Simulation summary

1. CF adsorbed on Ru(0001), with a quarter layer of O in hcp hollows (2×2), coverage 0.99 per nm², intact: vdW-DF2 (remark: at best metastable, as a reacted form is lower in r2SCAN+rVV10) shortest bond from adsorbate C to surface Ru 2.04 Å